DFT results

PBEsol+DMFT run on orthorhombic perovskite SrNbO3(001) slab, thickness t = 5.7 Å finished: long-time d-shell moment in the paramagnet (maximum over sites) = 0.300 μB, maximum equal-time d-shell moment = 1.486 μB, quasiparticle mass enhancement = 1.362
r2SCAN+SOC run on Sr3PdSn3Bi2 in P-62m, (10-10) surface, 7.1 Å film (remark: doubtful: it includes the strain energy of another functional's geometry) finished: surface energy = 0.37 J m-2
r2SCAN+SOC run on orthorhombic Rh3 V2(110) slab in No. 71, thickness t = 6.5 Å finished: surface energy = 2.27 J m-2
DFT (PBEsol) run on tetragonal ordered Sr0.5Ca0.5Si2(100) slab in No. 119, thickness t = 4.3 Å finished: work function φ = 3.27 eV
hybrid DFT (HSE06) run on orthorhombic Sc7 Si2 Te2 in No. 44, point defect P_Te (7-fold site), substituted fraction x = 1/6 finished: energy of substitution = -0.34 eV
SOGGA run on tetragonal Al1 Zn1(110) slab in No. 123, thickness t = 9.9 Å (remark: doubtful: it includes the strain energy of another functional's geometry) finished: surface energy = 1.21 J m-2
DFT (PBEsol) run on rhombohedral ordered AlP0.2As0.2Sb0.6(11-20) slab in No. 160, thickness t = 4.2 Å finished: surface energy = 0.54 J m-2
DFT (r2SCAN) run on Mg2ScSn3 in Cmmm, (010) surface, 21.4 Å film finished: surface energy = 0.46 J m-2
SevenNet-0 (machine-learned potential) run on tetragonal As3 Sc2 Ti1 in No. 139 finished: atomic volume = 19.4 Å³ per atom
hybrid DFT (HSE06) run on tetragonal Hf5 Zn3(110) slab in No. 123, thickness t = 4.5 Å finished: mean density of states in a window of roughly ±0.2 eV centred on E_F = 0.756 states/eV per atom
DFT (PBEsol) run on rhombohedral As2 Ir1 La1 in No. 166 finished: mean density of states in a window of roughly ±0.4 eV centred on E_F = 0.136 states/eV per atom
DFT (r2SCAN) run on orthorhombic Er1 Ge1 Sn1 in No. 63 finished: ΔE_f = -0.64 eV/atom